compound	symmetry	case	method	result
yttrium nickel borocarbide	I4/mmm	(100) surface, 7.1 Å thick film	DFT-PBE	mean NN distance 1.835 Å; film thickness measured between the outermost atomic centers 5.510 Å; smallest interatomic separation 1.458 Å
VSiC2	R3m	-	DFT-PBEsol	mean density of states in a window of roughly ±0.2 eV centred on EF 0.515 states/eV per atom; Fermi-surface average of vF 2.647 10⁵ m/s
NiPdGe2	Pmc21	(010) surface, 12.0 Å thick film	BLYP	workfunction 4.0 eV
AlGaSc2N4	P4/mmm	-	DFT-PBEsol	bulk elastic modulus 221 GPa